Computed values

## vacant oxygen site near the boundary between amorphous Al₂O₃ and the (-201) face of β-phase Ga₂O₃, 1.1 Å into the β-Ga2O3 from interface 1
HISS results
remark: one site in one model; a metastable level in HSE06; the same calculation in HSE06 missed its lab check
(+2/+1) charge-state transition level above the valence-band edge of β-Ga₂O₃: 3.54 eV
(+1/0) charge-state transition level above the valence-band edge of β-Ga₂O₃: 2.71 eV